Task: estimate the r²SCAN+rVV10 result for a substrate-free ZrO2 film 6 cation layers thick, cut parallel to the (100) plane of the monoclinic P21/c crystal (uncapped, biaxial strain: +3%) (remark: not checked against measurements).
Answer: in-plane stress along the 5.39 Å cell edge in the bulk crystal at the same strain (tensile positive) 11.47 GPa, σyy of the identically strained bulk (in-plane y ⊥ 5.39 Å lattice vector, tensile > 0) 9.34 GPa, abs(σxy) of the bulk at equal strain (x ∥ 5.39 Å cell edge, xy = film plane) 0.01 GPa, tensile (+) or compressive (−) surface stress along the cell's 5.39 Å axis -0.63 N/m, surface stress f⊥ (perpendicular to the 5.39 Å cell edge, positive for tension) -0.16 N/m and abs. shear surface stress (along the 5.39 Å cell axis) 0.00 N/m